Calculated properties

We ran SevenNet-l3i5+D3(BJ) (machine-learned potential) on La₆IrO₁₂ [No. 148] and found that its volume is 15.9 Å³/atom.
When Ba₃La₆Fe₂Co [No. 162] is calculated with MACE-MPA-0 (machine-learned potential), the lowest optical phonon at the zone centre (negative if imaginary) is -32.63 cm⁻¹.
When Cs₂KYBr₆ [No. 225] (under biaxial strain of +3.6% in the (001) plane, other dimensions fixed) is calculated with HSE, the calculated band gap is 5.28 eV.
When Fe₄Pt₃Pd [No. 47] is calculated with v2-sregTM, the density of states within about 0.2 eV of the Fermi level is 0.665 states/eV per atom, the spin polarisation near the Fermi level is -47.56 % and the largest spin moment on one atom is 3.045 μB.
When HfSn₃S₆Te₂ [No. 156] is calculated with r²SCAN+D3(BJ), the density of states within about 0.4 eV of the Fermi level is 0.176 states/eV per atom.
When IrAgCu₂Al₄ [No. 156] (+1.6% axial strain along [0001] at fixed cross-section) is calculated with rev-vdW-DF2, the density of states within about 0.2 eV of the Fermi level is 0.237 states/eV per atom.
When Li₂TaO₃ [No. 15] is calculated with DFT-LDA, the density of states within about 0.4 eV of the Fermi level is 0.309 states/eV per atom.
We ran GGA-PBEsol on BaAsF [No. 63] (remark: doubtful: the k-mesh, or the interpolation on it, may be too coarse) and found that its density of states within about 0.2 eV of the Fermi level is 0.171 states/eV per atom.